Task: estimate the r²SCAN-D4//ωB97X-D3(BJ) result for the gas-phase dissociative electron attachment e⁻ + Mo(OH)2 → Mo(OH) + OH⁻ (remark: not checked against measurements).
Answer: thermochemical threshold energy at 0 K 2.58 eV

Q: What does r²SCAN-D4//ωB97X-D3(BJ) give for the gas-phase dissociative ionization e⁻ + CoCp(CO)(NH3) → CoCp(CO) + NH3⁺ + 2 e⁻ (remark: not checked against measurements; a ground state's spin is unsure)?
A: The thermochemical threshold energy at 0 K is 10.47 eV.

Q: What does B2GP-PLYP-D3(BJ)//ωB97X-D3(BJ) give for the gas-phase dissociative ionization e⁻ + CH2=CMeCOOMe → CH3C(CH2)C(O)OCH2 + H⁺ + 2 e⁻ (parent molecule: methyl methacrylate) (remark: this method's mean absolute error is over its lab check's limit; a structure keeps a stray imaginary mode)?
A: The thermochemical threshold energy at 0 K is 17.69 eV.

Q: What does PBE0-D3(BJ)//ωB97X-D3(BJ) give for the dipolar dissociation (DD) channel e⁻ + H2O2 → H⁻ + [HO2]⁺ + e⁻ (gas phase) (parent molecule: hydrogen peroxide) (remark: not checked against measurements)?
A: The thermochemical threshold energy at 0 K is 13.99 eV.

Q: What does PBE0-D3(BJ)//ωB97X-D3(BJ) give for the gas-phase electron-impact reaction e + Ir(OAc) → Ir + OAc⁺ + 2e with rearrangement of the cation (remark: not checked against measurements; a ground state's spin is unsure)?
A: The thermochemical threshold energy at 0 K is 10.80 eV.

Q: What does r²SCAN-D4//ωB97X-D3(BJ) give for the dipolar dissociation (DD) channel e⁻ + ReO2Cl → Cl⁻ + [ReO2]⁺ + e⁻ (gas phase) (remark: not checked against measurements; a ground state's spin is unsure)?
A: The thermochemical threshold energy at 0 K is 10.41 eV.

Q: What does PBE0-D3(BJ)//ωB97X-D3(BJ) give for the gas-phase dissociative electron attachment e⁻ + MoO(OMe) → MoO⁻ + OCH3 (remark: not checked against measurements; a ground state's spin is unsure)?
A: The thermochemical threshold energy at 0 K is 3.41 eV.

Task: estimate the ωB97M-V//ωB97X-D3(BJ) result for electron-impact ion-pair formation from gas-phase SnCl(OH)3 yielding SnCl(OH)2⁺ and OH⁻ (remark: not checked against measurements).
Answer: thermochemical threshold energy at 0 K 10.26 eV

Q: What does ωB97M-V//ωB97X-D3(BJ) give for the gas-phase dissociative ionization e⁻ + CNMe → CN + CH3⁺ + 2 e⁻ (parent molecule: methyl isocyanide)?
A: The thermochemical threshold energy at 0 K is 14.30 eV.

Task: estimate the PBE0-D3(BJ)//ωB97X-D3(BJ) result for the gas-phase dissociative ionization e⁻ + Ni(CO)(PMe3) → Ni(CO)⁺ + PMe3 + 2 e⁻ (remark: not checked against measurements; the double hybrid and the other functionals disagree).
Answer: thermochemical threshold energy at 0 K 9.29 eV

Q: What does ωB97M-V//ωB97X-D3(BJ) give for gas-phase formation of the bare Zn⁺ ion via e⁻ + Zn(OSiH3) → Zn⁺ + SiH3O + 2e⁻ (remark: not checked against measurements)?
A: The thermochemical threshold energy at 0 K is 11.42 eV.

Task: estimate the CCSD(T)//ωB97X-D3(BJ) result for the dipolar dissociation (DD) channel e⁻ + RuO2Br → O⁻ + [RuOBr]⁺ + e⁻ (gas phase) (remark: not checked against measurements; some of this molecule's thresholds have a large triples correction; a ground state's spin is unsure).
Answer: thermochemical threshold energy at 0 K 12.71 eV